Calculated properties

r²SCAN + Landauer transport gives Ta at the symmetric (20-21)[1-210] tilt GB in Ru (hcp) (substituting for Ru, 1.39 solute atoms per nm²) (remark: this method missed its lab check on pure metals' clean boundaries; may not be converged) a specific resistance added to the clean boundary's of 0.077 fΩ m², a specific resistance of 0.543 fΩ m², a mean electron reflection probability of 44.9 % and a Landauer conductance per area of 0.8269 ×10¹⁵ S/m². LAK + Landauer transport predicts that the bcc Mo Σ9 (114)[1-10] symmetrical tilt grain boundary containing Sn (substituting for Mo, 4.75 solute atoms per nm²) (remark: the same calculation in r2SCAN missed its lab check on pure metals' clean boundaries; may not be converged) has a specific resistance added to the clean boundary's of 0.257 fΩ m², a specific resistance of 1.22 fΩ m², a mean electron reflection probability of 59.0 % and a Landauer conductance per area of 0.4853 ×10¹⁵ S/m². r²SCAN + Landauer transport gives Co at the Σ11 (113)[1-10] symmetric tilt grain boundary in fcc Cu (substituting for Cu, 4.72 solute atoms per nm²) (remark: this method missed its lab check on pure metals' clean boundaries; the solute hardly binds there; the solute's site lies off the boundary plane; the functionals differ widely on the added resistance; what a magnetic solute adds depends strongly on the functional; may not be converged) a specific resistance added to the clean boundary's of 0.0727 fΩ m², a specific resistance of 0.138 fΩ m², a mean electron reflection probability of 13.5 % and a Landauer conductance per area of 0.9810 ×10¹⁵ S/m². LAK + Landauer transport gives a symmetric Σ7 (321)[-111] tilt grain boundary in RuAl (CsCl structure) decorated with Ru on Al sites (3.0 solute atoms per nm²) (remark: the same calculation in r2SCAN missed its lab check on pure metals' clean boundaries; may not be converged) a specific resistance added to the clean boundary's of 0.25 fΩ m², a specific resistance of 1.43 fΩ m², a mean electron reflection probability of 66.1 % and a Landauer conductance per area of 0.4621 ×10¹⁵ S/m². PBEsol + Landauer transport predicts that Co at the Σ7(321)[-111] symmetric tilt GB in fcc Rh (substituting for Rh, 3.7 solute atoms per nm²) (remark: the same calculation in r2SCAN missed its lab check on pure metals' clean boundaries; what a magnetic solute adds depends strongly on the functional; may not be converged) has a specific resistance added to the clean boundary's of -0.029 fΩ m², a specific resistance of 0.478 fΩ m², a mean electron reflection probability of 52.3 % and a Landauer conductance per area of 1.095 ×10¹⁵ S/m². r²SCAN + Landauer transport gives Σ3 (112)[1-10] symmetric tilt grain boundary of CsCl-structured NiAl with substitutional Ru on Ni sites (4.98 solute atoms per nm²) (remark: this method missed its lab check on pure metals' clean boundaries; may not be converged) a specific resistance added to the clean boundary's of 0.376 fΩ m², a specific resistance of 0.666 fΩ m², a mean electron reflection probability of 41.1 % and a Landauer conductance per area of 0.6166 ×10¹⁵ S/m². r²SCAN + Landauer transport gives aluminum substituted for nickel at the (011) twin boundary in MnP-structured NiSi (1.51 solute atoms per nm²) (remark: this method missed its lab check on pure metals' clean boundaries; may not be converged) a specific resistance added to the clean boundary's of -0.050 fΩ m², a specific resistance of 1.78 fΩ m², a mean electron reflection probability of 50.1 % and a Landauer conductance per area of 0.2809 ×10¹⁵ S/m².